Calculated properties

[DFT (LDA)] Ca4MgZnO6 (space group C2/m) (remark: doubtful: it includes the strain energy of another functional's geometry): formation energy = -2.93 eV/atom
[SevenNet-0 (machine-learned potential)] ZrTi3N2 (space group Amm2): formation energy = -1.30 eV/atom